Relaxed structures from a DFT study of EtOH adsorbed on Cu(100), with half a layer of Cl in fourfold hollows (c(2×2))

They can include metastable forms and reference structures, such as a clean host or a free molecule. Learned potentials proposed many of the starting structures, and made any amorphous part.

A slab (C2Cl8Cu64H6O), relaxed in r2SCAN+rVV10 with the first 32 atoms held:
81
Lattice="10.07 0 0 0 10.07 0 0 0 28" pbc="T T F"
Cu 1.259 1.259 5
Cu 3.776 1.259 5
Cu 6.294 1.259 5
Cu 8.811 1.259 5
Cu 1.259 3.776 5
Cu 3.776 3.776 5
Cu 6.294 3.776 5
Cu 8.811 3.776 5
Cu 1.259 6.294 5
Cu 3.776 6.294 5
Cu 6.294 6.294 5
Cu 8.811 6.294 5
Cu 1.259 8.811 5
Cu 3.776 8.811 5
Cu 6.294 8.811 5
Cu 8.811 8.811 5
Cu 0 0 6.78
Cu 2.518 0 6.78
Cu 5.035 0 6.78
Cu 7.553 0 6.78
Cu 0 2.518 6.78
Cu 2.518 2.518 6.78
Cu 5.035 2.518 6.78
Cu 7.553 2.518 6.78
Cu 0 5.035 6.78
Cu 2.518 5.035 6.78
Cu 5.035 5.035 6.78
Cu 7.553 5.035 6.78
Cu 0 7.553 6.78
Cu 2.518 7.553 6.78
Cu 5.035 7.553 6.78
Cu 7.553 7.553 6.78
Cu 1.258 1.26 8.584
Cu 3.776 1.26 8.569
Cu 6.294 1.259 8.583
Cu 8.812 1.259 8.569
Cu 1.259 3.776 8.57
Cu 3.776 3.776 8.587
Cu 6.293 3.777 8.567
Cu 8.813 3.776 8.581
Cu 1.258 6.293 8.581
Cu 3.777 6.294 8.568
Cu 6.295 6.295 8.583
Cu 8.812 6.294 8.569
Cu 1.259 8.813 8.567
Cu 3.776 8.812 8.584
Cu 6.293 8.812 8.569
Cu 8.811 8.812 8.584
Cu -0.001 0 10.366
Cu 2.517 0.002 10.367
Cu 5.034 0 10.366
Cu 7.552 0 10.367
Cu 0.002 2.518 10.371
Cu 2.517 2.519 10.368
Cu 5.035 2.518 10.366
Cu 7.551 2.516 10.363
Cu 0.001 5.034 10.369
Cu 2.519 5.034 10.367
Cu 5.036 5.037 10.365
Cu 7.552 5.036 10.364
Cu 2.519 7.555 10.362
Cu 5.035 7.554 10.366
Cu 7.552 7.552 10.367
Cu 10.069 7.554 10.362
Cl 1.263 1.256 12.016
Cl 6.287 1.255 12.021
Cl 3.782 3.779 12.038
Cl 8.788 3.772 11.991
Cl 1.267 6.309 12.001
Cl 6.291 6.297 12.024
Cl 3.778 8.812 12.023
Cl 8.811 8.81 12.023
H 1.997 3.458 14.065
O 1.092 3.764 14.177
H 9.456 5.793 14.268
H 1.792 5.599 14.869
C 1.084 4.808 15.151
C 9.752 5.362 15.226
H 9.044 4.57 15.477
H 9.69 6.139 15.989
H 1.392 4.416 16.129

A slab (C2Cl8Cu64H6O), relaxed in r2SCAN+rVV10 with the first 32 atoms held:
81
Lattice="10.07 0 0 0 10.07 0 0 0 28" pbc="T T F"
Cu 1.259 1.259 5
Cu 3.776 1.259 5
Cu 6.294 1.259 5
Cu 8.811 1.259 5
Cu 1.259 3.776 5
Cu 3.776 3.776 5
Cu 6.294 3.776 5
Cu 8.811 3.776 5
Cu 1.259 6.294 5
Cu 3.776 6.294 5
Cu 6.294 6.294 5
Cu 8.811 6.294 5
Cu 1.259 8.811 5
Cu 3.776 8.811 5
Cu 6.294 8.811 5
Cu 8.811 8.811 5
Cu 0 0 6.78
Cu 2.518 0 6.78
Cu 5.035 0 6.78
Cu 7.553 0 6.78
Cu 0 2.518 6.78
Cu 2.518 2.518 6.78
Cu 5.035 2.518 6.78
Cu 7.553 2.518 6.78
Cu 0 5.035 6.78
Cu 2.518 5.035 6.78
Cu 5.035 5.035 6.78
Cu 7.553 5.035 6.78
Cu 0 7.553 6.78
Cu 2.518 7.553 6.78
Cu 5.035 7.553 6.78
Cu 7.553 7.553 6.78
Cu 1.259 1.257 8.583
Cu 3.776 1.259 8.568
Cu 6.293 1.258 8.583
Cu 8.811 1.26 8.568
Cu 1.259 3.776 8.568
Cu 3.776 3.776 8.585
Cu 6.294 3.776 8.568
Cu 8.811 3.776 8.583
Cu 1.261 6.294 8.581
Cu 3.777 6.294 8.57
Cu 6.293 6.295 8.584
Cu 8.811 6.294 8.567
Cu 1.26 8.811 8.569
Cu 3.777 8.81 8.582
Cu 6.293 8.811 8.569
Cu 8.812 8.813 8.582
Cu 0 0.001 10.366
Cu 2.518 0 10.366
Cu 5.035 0 10.367
Cu 7.552 0.001 10.366
Cu -0.001 2.518 10.366
Cu 2.516 2.516 10.363
Cu 5.035 2.517 10.365
Cu 7.553 2.518 10.366
Cu 2.52 5.033 10.367
Cu 5.035 5.035 10.366
Cu 7.553 5.035 10.365
Cu 10.069 5.034 10.362
Cu 0 7.554 10.361
Cu 2.521 7.551 10.369
Cu 5.035 7.551 10.371
Cu 7.554 7.555 10.363
Cl 1.257 1.265 12.02
Cl 6.297 1.263 12.019
Cl 3.78 3.768 12.034
Cl 8.811 3.776 12.023
Cl 1.245 6.289 11.998
Cl 6.302 6.288 12.024
Cl 3.774 8.823 11.999
Cl 8.811 8.811 12.019
H 4.356 5.683 13.891
O 3.785 6.376 14.236
H 2.217 5.035 14.509
H 1.425 7.394 14.771
C 2.803 5.772 15.075
C 1.905 6.868 15.598
H 3.286 5.245 15.908
H 1.129 6.45 16.241
H 2.484 7.591 16.173

A slab (C2Cl8Cu64H6O), relaxed in r2SCAN+rVV10 with the first 32 atoms held:
81
Lattice="10.07 0 0 0 10.07 0 0 0 28" pbc="T T F"
Cu 1.259 1.259 5
Cu 3.776 1.259 5
Cu 6.294 1.259 5
Cu 8.811 1.259 5
Cu 1.259 3.776 5
Cu 3.776 3.776 5
Cu 6.294 3.776 5
Cu 8.811 3.776 5
Cu 1.259 6.294 5
Cu 3.776 6.294 5
Cu 6.294 6.294 5
Cu 8.811 6.294 5
Cu 1.259 8.811 5
Cu 3.776 8.811 5
Cu 6.294 8.811 5
Cu 8.811 8.811 5
Cu 0 0 6.78
Cu 2.518 0 6.78
Cu 5.035 0 6.78
Cu 7.553 0 6.78
Cu 0 2.518 6.78
Cu 2.518 2.518 6.78
Cu 5.035 2.518 6.78
Cu 7.553 2.518 6.78
Cu 0 5.035 6.78
Cu 2.518 5.035 6.78
Cu 5.035 5.035 6.78
Cu 7.553 5.035 6.78
Cu 0 7.553 6.78
Cu 2.518 7.553 6.78
Cu 5.035 7.553 6.78
Cu 7.553 7.553 6.78
Cu 1.259 1.26 8.584
Cu 3.775 1.259 8.568
Cu 6.294 1.259 8.58
Cu 8.812 1.258 8.569
Cu 1.259 3.776 8.569
Cu 3.776 3.776 8.584
Cu 6.294 3.777 8.568
Cu 8.811 3.776 8.584
Cu 1.26 6.293 8.583
Cu 3.777 6.294 8.569
Cu 6.293 6.294 8.584
Cu 8.811 6.294 8.568
Cu 1.259 8.812 8.569
Cu 3.777 8.811 8.583
Cu 6.295 8.811 8.569
Cu 8.811 8.812 8.585
Cu 0.001 0.001 10.366
Cu 2.518 0 10.367
Cu 7.553 0 10.367
Cu 2.517 2.518 10.367
Cu 5.034 2.518 10.363
Cu 7.552 2.518 10.365
Cu 10.069 2.517 10.367
Cu 0.001 5.035 10.365
Cu 2.517 5.036 10.366
Cu 5.035 5.036 10.367
Cu 7.552 5.035 10.366
Cu 0.002 7.551 10.363
Cu 2.519 7.553 10.367
Cu 5.035 7.553 10.367
Cu 7.552 7.552 10.365
Cu 5.035 10.069 10.363
Cl 1.259 1.258 12.021
Cl 6.283 1.265 11.996
Cl 3.775 3.78 12.018
Cl 8.813 3.783 12.018
Cl 1.258 6.295 12.019
Cl 6.296 6.295 12.021
Cl 3.776 8.811 12.016
Cl 8.815 8.8 12.028
H 8.734 1.24 13.684
H 7.781 9.362 14.484
C 8.43 1.116 14.733
H 6.981 2.702 14.678
O 7.427 0.109 14.845
H 8.593 3.205 15.212
H 9.324 0.832 15.303
C 7.853 2.405 15.263
H 7.542 2.282 16.302

A slab (C2Cl8Cu64H6O), relaxed in rev-vdW-DF2 with the first 32 atoms held:
81
Lattice="10.204 0 0 0 10.204 0 0 0 28.3724" pbc="T T F"
Cu 1.276 1.276 5.066
Cu 3.826 1.276 5.066
Cu 6.378 1.276 5.066
Cu 8.928 1.276 5.066
Cu 1.276 3.826 5.066
Cu 3.826 3.826 5.066
Cu 6.378 3.826 5.066
Cu 8.928 3.826 5.066
Cu 1.276 6.378 5.066
Cu 3.826 6.378 5.066
Cu 6.378 6.378 5.066
Cu 8.928 6.378 5.066
Cu 1.276 8.928 5.066
Cu 3.826 8.928 5.066
Cu 6.378 8.928 5.066
Cu 8.928 8.928 5.066
Cu 0 0 6.87
Cu 2.551 0 6.87
Cu 5.102 0 6.87
Cu 7.653 0 6.87
Cu 0 2.551 6.87
Cu 2.551 2.551 6.87
Cu 5.102 2.551 6.87
Cu 7.653 2.551 6.87
Cu 0 5.102 6.87
Cu 2.551 5.102 6.87
Cu 5.102 5.102 6.87
Cu 7.653 5.102 6.87
Cu 0 7.653 6.87
Cu 2.551 7.653 6.87
Cu 5.102 7.653 6.87
Cu 7.653 7.653 6.87
Cu 1.276 1.277 8.693
Cu 3.826 1.276 8.679
Cu 6.377 1.276 8.693
Cu 8.929 1.277 8.678
Cu 1.276 3.827 8.679
Cu 3.828 3.827 8.694
Cu 6.378 3.827 8.68
Cu 8.928 3.828 8.693
Cu 1.276 6.378 8.696
Cu 3.826 6.378 8.678
Cu 6.379 6.377 8.691
Cu 8.929 6.377 8.68
Cu 1.277 8.929 8.679
Cu 3.829 8.929 8.694
Cu 6.378 8.928 8.679
Cu 8.928 8.928 8.691
Cu 0.003 0.003 10.488
Cu 2.552 0.001 10.494
Cu 5.101 0 10.495
Cu 7.651 0.002 10.489
Cu 0 2.552 10.494
Cu 2.55 2.551 10.493
Cu 5.101 2.551 10.495
Cu 7.651 2.551 10.493
Cu 0 5.103 10.495
Cu 2.551 5.102 10.493
Cu 5.101 5.101 10.492
Cu 7.655 5.103 10.498
Cu 0.002 7.651 10.493
Cu 2.553 7.655 10.491
Cu 5.102 7.654 10.493
Cu 7.655 7.651 10.495
Cl 6.357 6.375 12.136
Cl 8.936 8.947 12.139
Cl 1.278 1.275 12.166
Cl 6.375 1.272 12.164
Cl 3.821 3.823 12.163
Cl 8.932 3.818 12.155
Cl 1.282 6.377 12.18
Cl 3.822 8.929 12.167
H 9.705 6.075 14.239
O 8.793 6.376 14.389
H 7.061 8.4 14.506
H 9.508 8.245 15.01
C 8.816 7.448 15.343
C 7.408 7.993 15.467
H 6.715 7.197 15.774
H 7.373 8.796 16.217
H 9.173 7.08 16.323

A slab (C2Cl8Cu64H6O), relaxed in vdW-DF2 with the first 32 atoms held:
81
Lattice="10.6168 0 0 0 10.6168 0 0 0 29.5204" pbc="T T F"
Cu 1.327 1.327 5.272
Cu 3.981 1.327 5.272
Cu 6.636 1.327 5.272
Cu 9.289 1.327 5.272
Cu 1.327 3.981 5.272
Cu 3.981 3.981 5.272
Cu 6.636 3.981 5.272
Cu 9.289 3.981 5.272
Cu 1.327 6.636 5.272
Cu 3.981 6.636 5.272
Cu 6.636 6.636 5.272
Cu 9.289 6.636 5.272
Cu 1.327 9.289 5.272
Cu 3.981 9.289 5.272
Cu 6.636 9.289 5.272
Cu 9.289 9.289 5.272
Cu 0 0 7.148
Cu 2.655 0 7.148
Cu 5.308 0 7.148
Cu 7.963 0 7.148
Cu 0 2.655 7.148
Cu 2.655 2.655 7.148
Cu 5.308 2.655 7.148
Cu 7.963 2.655 7.148
Cu 0 5.308 7.148
Cu 2.655 5.308 7.148
Cu 5.308 5.308 7.148
Cu 7.963 5.308 7.148
Cu 0 7.963 7.148
Cu 2.655 7.963 7.148
Cu 5.308 7.963 7.148
Cu 7.963 7.963 7.148
Cu 1.326 1.328 9.045
Cu 3.978 1.327 9.04
Cu 6.637 1.328 9.042
Cu 9.289 1.328 9.038
Cu 1.325 3.981 9.04
Cu 3.984 3.981 9.043
Cu 6.634 3.981 9.041
Cu 9.29 3.984 9.041
Cu 1.33 6.636 9.046
Cu 3.979 6.635 9.038
Cu 6.641 6.635 9.037
Cu 9.289 6.635 9.042
Cu 1.326 9.29 9.04
Cu 3.986 9.292 9.043
Cu 6.634 9.288 9.04
Cu 9.291 9.288 9.039
Cu 2.652 0.004 10.908
Cu 7.955 0.006 10.899
Cu 2.648 2.649 10.905
Cu 7.953 2.647 10.901
Cu 5.305 2.658 10.908
Cu 10.613 2.659 10.908
Cu 2.652 5.312 10.905
Cu 5.302 5.299 10.899
Cu 7.966 5.313 10.913
Cu 10.612 5.305 10.904
Cu 0 7.961 10.905
Cu 2.652 7.959 10.9
Cu 5.307 7.969 10.903
Cu 7.964 7.954 10.907
Cu 5.301 10.61 10.906
Cu 10.615 10.614 10.901
Cl 9.228 3.935 12.641
Cl 6.547 6.617 12.615
Cl 9.243 9.317 12.628
Cl 1.281 1.314 12.657
Cl 6.555 1.3 12.657
Cl 3.913 3.966 12.654
Cl 1.265 6.611 12.675
Cl 3.906 9.264 12.659
H 10.014 6.291 14.673
O 9.094 6.578 14.786
H 7.31 8.584 14.977
H 9.742 8.429 15.544
C 9.06 7.615 15.815
C 7.626 8.126 15.917
H 6.944 7.305 16.148
H 7.55 8.875 16.708
H 9.388 7.194 16.772
